Simulation summary

[HISS] MnAl2TiO6 (space group R3, rhombohedral) (remark: not the ground state): calculated band gap = 4.27 eV
[HSE06] Mg2VO3 (space group Immm), +2% uniaxial strain along [010]: mean atomic volume = 9.6 Å³/atom
[PBEsol] Li2Ni2TeO6 (space group C2/m) (remark: not the ground state): mean atomic volume = 10.1 Å³/atom
[HSE06] MoCo2NiSi5 (space group Cm, monoclinic), +1% strain applied along the [001] axis (remark: doubtful): calculated minimum direct energy gap = 0.844 eV